First-principles data

With HSE06 hybrid DFT, we obtain for oxygen vacancy near the interface of silicon (110) with SiO₂ (a-SiO₂ side, 3.5 Å from interface 1, site with 2 Si nearest neighbors) (remark: one site in one model; shallow levels aren't counted) a charge state of lowest formation energy over the whole Si band gap of 0.00 e.

With LAK on r2SCAN geometries, we obtain for a Ga atom (bonded to 4 O; to 5 O without the defect; 2.07 Å from the defect) at an O vacancy (charge +2; the missing O was bonded to 3 Ga; nearest metals Ga at 2.0 Å, Ga at 2.1 Å, Ga at 2.5 Å, In at 3.0 Å and Ga at 3.3 Å) in a-In-Ga-O (cation ratio In:Ga = 1:5) (remark: such values missed their lab check; a learned potential made the glass) a NQCC C_Q for Ga-71 of -22.7 MHz.